DFT results

Compound	Space group	Theory	Remark	Result
Re2S2SeTe	P3m1	HSE06 hybrid DFT	doubtful: it includes the strain energy of another functional's geometry	energy of formation 0.0 eV per atom
CuAu2Fe	P4/mmm	DFT-LDA	-	density of states within about 0.2 eV of the Fermi level 0.686 states/eV per atom; mean Fermi velocity 4.655 10⁵ m/s; spin polarisation near the Fermi level -55.28 %; largest spin moment on one atom 2.786 μB